## AlGa<sub>2</sub>LuNi<sub>4</sub> [No. 166], under biaxial strain of +1% in the (10-10) plane, other dimensions fixed
HISS+SOC results
density of states within about 0.2 eV of the Fermi level: 0.338 states/eV per atom

## Co<sub>4</sub>Sc<sub>3</sub>Ta [No. 123], under biaxial strain of +2% in the (001) plane
GGA-PBEsol results
density of states within about 0.2 eV of the Fermi level: 0.965 states/eV per atom
energy relative to the unstrained cell: 7.759 meV/atom
mean in-plane stress, positive in tension: 4.208 GPa

## C<sub>5</sub>Si<sub>3</sub>W<sub>2</sub> [No. 44], uniaxial strain ∥ [010]: +3%, transverse dimensions constant
GGA-PBEsol results
density of states within about 0.2 eV of the Fermi level: 0.398 states/eV per atom
energy relative to the unstrained cell: 10.50 meV/atom
uniaxial stress, positive in tension: 10.20 GPa

## PtTe<sub>3</sub>Y<sub>4</sub> [No. 65]
LDA results
density of states within about 0.2 eV of the Fermi level: 0.578 states/eV per atom

## Ag<sub>4</sub>Ca<sub>2</sub>Ge<sub>3</sub>Sc [No. 115]
r²SCAN results
density of states within about 0.2 eV of the Fermi level: 0.402 states/eV per atom
shear modulus (Hill average): 25.60 GPa
Young's modulus (Hill average): 68.51 GPa
elastic constant C11: 91.71 GPa
elastic constant C12: 62.46 GPa
elastic constant C13: 53.90 GPa

## MoPt<sub>2</sub> [No. 71], under biaxial strain of +2% in the (010) plane, other dimensions fixed
MS-PBEl results
density of states within about 0.2 eV of the Fermi level: 0.610 states/eV per atom
mean Fermi velocity: 5.302 10⁵ m/s
energy relative to the unstrained cell: 23.63 meV/atom
mean in-plane stress, positive in tension: 12.10 GPa

## CoInNiSb [No. 51]
GGA-PBEsol results
density of states within about 0.2 eV of the Fermi level: 0.752 states/eV per atom
spin polarisation near the Fermi level: -38.84 %
largest spin moment on one atom: 0.720 μB
shear modulus (Hill average): 48.82 GPa
Young's modulus (Hill average): 129.7 GPa
Poisson's ratio (Hill average): 0.329

## Au2Ag3 [R-3m]
LDA results
density of states within about 0.2 eV of the Fermi level: 0.260 states/eV per atom

## indium bismuthide [No. 129]
mBEEF results
remark: doubtful: the k-mesh, or the interpolation on it, may be too coarse
density of states within about 0.2 eV of the Fermi level: 0.231 states/eV per atom
mean Fermi velocity: 6.434 10⁵ m/s

## Hf<sub>3</sub>In<sub>3</sub>Ti<sub>2</sub> [No. 71]
LDA results
density of states within about 0.2 eV of the Fermi level: 0.847 states/eV per atom

## PtCo3 [Pm-3m], -1.6% biaxial strain in the (110) plane
r²SCAN results
density of states within about 0.2 eV of the Fermi level: 0.814 states/eV per atom
mean Fermi velocity: 3.683 10⁵ m/s
spin polarisation near the Fermi level: -67.12 %
largest spin moment on one atom: 2.045 μB

## AgPdSc<sub>2</sub> [No. 225]
GGA-PBEsol results
density of states within about 0.2 eV of the Fermi level: 0.818 states/eV per atom
mean Fermi velocity: 4.575 10⁵ m/s
shear modulus (Hill average): 32.26 GPa
Young's modulus (Hill average): 88.00 GPa
elastic constant C11: 137.2 GPa
elastic constant C12: 93.19 GPa

## FeSe<sub>3</sub>U [No. 63]
GGA-PBEsol results
density of states within about 0.2 eV of the Fermi level: 1.586 states/eV per atom
spin polarisation near the Fermi level: 93.70 %
largest spin moment on one atom: 1.954 μB

## Y2Cr2C3 [C2/m], -1% biaxial strain in the (001) plane
LDA results
density of states within about 0.2 eV of the Fermi level: 0.652 states/eV per atom

## Zr3S4Te2 [P3m1]
MS2 results
density of states within about 0.2 eV of the Fermi level: 0.242 states/eV per atom

## Ag<sub>2</sub>Al<sub>6</sub>MoNi [No. 38], uniaxial strain ∥ [100]: -3%, transverse dimensions constant
GGA-PBEsol results
density of states within about 0.2 eV of the Fermi level: 0.337 states/eV per atom
energy relative to the unstrained cell: 8.749 meV/atom
uniaxial stress, positive in tension: -6.577 GPa